Simulation summary

Q: What does rSCAN give for CaLaPd (I4mm)?
A: The density of states within about 0.2 eV of the Fermi energy is 0.999 states/eV per atom and the ⟨vF⟩ is 3.265 10⁵ m/s.

Q: What does r2SCAN meta-GGA give for TiGa (P4/mmm, no. 123) (remark: doubtful)?
A: The density of states within about 0.2 eV of the Fermi energy is 0.752 states/eV per atom.

Task: estimate the v2-sregTM result for HfZrAs₂S₂ (Imm2, no. 44).
Answer: density of states within about 0.2 eV of the Fermi energy 0.180 states/eV per atom

Q: What does HSE06 hybrid DFT give for Cd4S2SeTe (P4mm)?
A: The density of states within about 0.2 eV of the Fermi energy is 0.065 states/eV per atom.